{"compound": "Si(111), with one F on each top Si atom", "system": "etch step (*Si)3Si• + CH3Cl(g) → (*Si)3SiCl + CH3(g) (the dangling bond taking Cl from CH3Cl), 1.15 nm² cell", "method": "HSE06-D3(BJ)//r2SCAN+rVV10 with a ωB97M-V cluster correction", "remark": "not checked against measurements", "ΔE_ads before reaction (negative if bound) [eV]": -0.32, "ΔE_rxn (separated reactants → separated products) [eV]": -0.49, "ΔE_rxn (separated reactants → adsorbed products, before desorption) [eV]": -0.58, "energy change on desorption of the gaseous product [eV]": 0.10}
{"compound": "OH-terminated α-cristobalite SiO2(101), 4.9 single SiOH/nm²", "system": "reaction O-Hf(MeCp)2(OMe)* + H2O → O-Hf(MeCp)(OH)(OMe)* + MeCpH (co-reactant's ligand exchange; following O-H* + Hf(MeCp)2Me(OMe) → O-Hf(MeCp)2(OMe)* + CH4; the grafted Hf is bonded to one O of the surface), 1.63 nm² cell", "method": "rev-vdW-DF2//r2SCAN+rVV10", "remark": "not checked against measurements", "adsorption energy of the reactant before it reacts (negative values mean binding) [eV]": -0.70, "ΔE_rxn from the separated reactants to the separated products [eV]": 0.23, "energy of reaction from isolated reactants to isolated products, at the best site identified [eV]": -0.20, "ΔE_rxn from the separated reactants to the adsorbed products, prior to desorption [eV]": -0.38, "ΔE_des of the gaseous product [eV]": 0.61}
{"compound": "(2×1) phase of Cl-covered Si(001)", "system": "reaction SiH3(g) + Cl* → SiH3Cl(g) (abstraction by a radical) at a surface Ge atom next to Ge, 2.36 nm² cell", "method": "rev-vdW-DF2//r2SCAN+rVV10", "remark": "not checked against measurements", "adsorption energy of the reactant before it reacts (negative values mean binding) [eV]": -0.20, "ΔE_rxn from the separated reactants to the separated products [eV]": -1.05, "ΔE_rxn from the separated reactants to the adsorbed products, prior to desorption [eV]": -1.32, "ΔE_des of the gaseous product [eV]": 0.26}